First-principles data

When hexagonal HfPtAl(10-10) surface (P-62c) (Hf-terminated, with Hf and 2 Pt beneath) is calculated with r²SCAN, the specific surface energy is 2.2 J/m^2.

We ran r²SCAN on tetragonal Sm9Ga4(001) surface (I4/m) (Sm9Ga4-terminated, with Sm9Ga4 beneath) and found that its specific surface energy is 1.1 J/m^2.

When a V_Al center in AlAs is calculated with HSE (remark: v_Al can rearrange into a lower defect; shallow levels aren't counted), the minimum stable defect charge q is -3 e.

When a P_C center in rhombohedral B4C (3a site (0, 0, 0), most favorable growth conditions for the defect) is calculated with r2SCAN with HSE06 band edges, the defect formation energy at mid-gap is 2.96 eV.

When In on Cd's site in Ag2CdSnS4 (I-42m) (in the growth that favours it most) is calculated with r2SCAN+rVV10 with HSE06 band edges, the defect formation energy at mid-gap is 0.32 eV.

We ran r²SCAN on orthorhombic MgZrZn3(021) surface (Cmcm) (terminated by Zn (out of ZrZn), with Zr (out of ZrZn) and Zn beneath) and found that its specific surface energy is 1.6 J/m^2.

When a V_Al center in theta-Al2O3 (C2/m) (Wyckoff position 4i (0.09, 0, 0.3)) is calculated with HSE, the zero-phonon line (ZPL) for electron capture at q = -2 is 4.61 eV, the relaxation energy for electron capture in charge state -2 is 1.44 eV, the mean phonon energy ħω for electron capture at q = -2 is 77 meV, the lower limit of the Huang-Rhys parameter for electron capture at q = -2 is 18.6, the classical nonradiative multiphonon (NMP) barrier for electron capture in charge state -2 is 1.74 eV and the peak photon energy emitted if electron capture by the -2 charge state is radiative is 3.17 eV.

When the (101) surface of La3Ta2N6 (I4/mmm) (ending in half a plane of La over N, La and N) is calculated with r²SCAN, the mean in-plane tensile surface stress is 1.6 N/m.

We ran HSE on orthorhombic AgGaTeS(011) surface (I2_12_12_1) (Ag-terminated, with Te beneath, from the bulk band edges) and found that its IP is 5.6 eV.

When HfZr4N5 (I4/m) is calculated with r²SCAN, the mean atomic volume is 12 Å³ per atom.

When a random alloy of Zr0.75Mn0.25O2 (P21/c) is calculated with r²SCAN, the mean atomic volume is 11 Å³ per atom.

We ran r2SCAN+U on orthorhombic MgNi2O3(101) surface (Immm) (NiO-terminated, with MgO beneath) and found that its onset of empty surface states below the bulk CB edge is 0.85 eV and its mean in-plane tensile surface stress is 1.9 N/m.

When triclinic K2Zn(NH2)4(100) surface (P-1) (terminated by 3 H (out of 4 H), with half a layer of N, N, H (out of 4 H) and Zn beneath, from the bulk band edges) is calculated with r²SCAN, the IP is 4.4 eV.

We ran r²SCAN on a random solid solution of Sc0.75Y0.25B12 (Fm-3m) and found that its average nearest-neighbor distance d(Sc–B) is 2.75 Å and its average nearest-neighbor distance d(Y–B) is 2.77 Å.

When triclinic C26H22Bi2Br6S4(-113) surface (P-1) (H-terminated, with H2S beneath, from the bulk band edges) is calculated with r2SCAN+rVV10, the electron affinity is 3.7 eV.

We ran HSE on an O_Bi center in monoclinic Sr2ZnBiP (P2_1/m) and found that its trap level Et − Ev (1+/1-) is 0.29 eV, its trap depth Ec − Et (1+/1-) is 0.55 eV, its trap level Et − Ev (1-/2-) is 0.62 eV and its trap depth Ec − Et (1-/2-) is 0.22 eV.

When a (10-2)-oriented surface of monoclinic BaVO2(PO4) (P2_1/c) (O-terminated, with O beneath) is calculated with r²SCAN, the specific surface energy is 0.5 J/m^2.

In experiments on Si (Fd-3m), the ionisation energy is 5.1 eV (photoemission threshold). When type-I clathrate Si(211) surface (Pm-3n) (terminated by half a layer of Si, with Si, Si, 3 Si and 2 Si beneath, from the bulk band edges) is calculated with HSE, the IP is 5.8 eV.

We ran HSE on rhombohedral PbPtF6(10-10) surface (R-3m) (F-terminated, with 2 F and PbPt beneath, from the bulk band edges) and found that its IP is 9.6 eV.

When a V_Se center in tetragonal Ag5(PO4)Se (P4/nmm) (growth conditions giving the lowest defect formation energy) is calculated with r2SCAN with HSE06 band edges (remark: further charges may be stable), the defect formation energy at mid-gap is 0.90 eV.

We ran r²SCAN on a random alloy of La3Nb0.2Sb0.8O7 (Cmcm) and found that its ΔHf is -3.2 eV atom⁻¹.

We ran r2SCAN with HSE06 band edges on a Zr_La center in double perovskite La2ZnPtO6 (growth conditions giving the lowest defect formation energy) and found that its defect formation energy at mid-gap is 1.83 eV.

We ran HSE on monoclinic Li2CoGeS4(011) surface (Pc) (terminated by half a layer of Li, with S beneath, from the bulk band edges) and found that its electron affinity is 3.6 eV.

We ran r²SCAN on cubic CaIn5O8(110) surface (F-43m) (terminated by half a layer of O, with half a layer of In, half a layer of O and CaIn3O4 beneath) and found that its work function Φ is 4.3 eV.